First-principles data

compound; symmetry; method; density [g/cm³]; energy above competing phases [meV/atom]; cohesive energy [eV/atom]; states at Fermi level [per eV per atom]
Co3Ga2; I4/mmm; r²SCAN; 9.00; 40; 4.08; 0.59